{"compound": "ZrTiTa2N4", "space_group": "Pmm2", "system": "-2% biaxial strain in the (001) plane", "method": "r²SCAN", "volume [Å³ per atom]": 10}